## TiGeO4 in P21/c
PBEsol results
mean distance from Ti to its 6 nearest neighbours: 1.954 Å